Computed values

* orthorhombic calcium bismuth tantalate: DFT-HSE06 computed band gap 4.28 eV
* CaFe2O4-type BaDy2O4, start: HSE06: GW (G0W0@HSE06) (remark: 4f levels left out) computed band gap 5.82 eV